Q: What does HSE06 give for Mg4HgS2Se3 [R3m]?
A: The volume is 25.5 Å³/atom.

Task: estimate the PBEsol result for InAl3BP5 [R3m] (on the lattice of InAl3BAs5).
Answer: computed band gap 0.19 eV

Task: estimate the r²SCAN result for BaAg2Si2 [I4/mmm] (+2% biaxial strain in the (110) plane).
Answer: lattice constant a 4.586 Å, lattice constant c 10.63 Å, density 6.084 g/cm³, mean distance to the nearest neighbour 2.724 Å, shortest distance from Si to its first shell of neighbours 2.389 Å and longest distance from Si to its first shell of neighbours 2.720 Å

Q: What does LAK give for Li4OBr2 [I4/mmm] (+2.25% uniaxial strain along [110], other dimensions held)?
A: The computed smallest direct gap is 5.602 eV.

Task: estimate the LDA result for La5YAu4Li2 [I4mm].
Answer: density of states within about 0.4 eV of the Fermi level 1.061 states/eV per atom

Task: estimate the r²SCAN result for Ruddlesden-Popper Sr2MnO4 (+2.4% biaxial strain in the (100) plane, other dimensions held) (remark: not the ground state).
Answer: lowest optical phonon at the zone centre (negative if imaginary) -146.1 cm⁻¹

Task: estimate the rSCAN result for BaSnTe2 [R-3m].
Answer: electron effective mass 0.23 m_e

Q: What does optB88-vdW give for Rb2K2Sr3CaP4 [Fmm2]?
A: The volume is 35.7 Å³/atom.